PBEsol+D3(BJ) gives chalcopyrite InAgTe$_{2}$ (uniaxial strain ε = +1.5% along [110]) an energy relative to the unstrained cell of 0.881 meV/atom and a uniaxial stress, positive in tension of 0.591 GPa.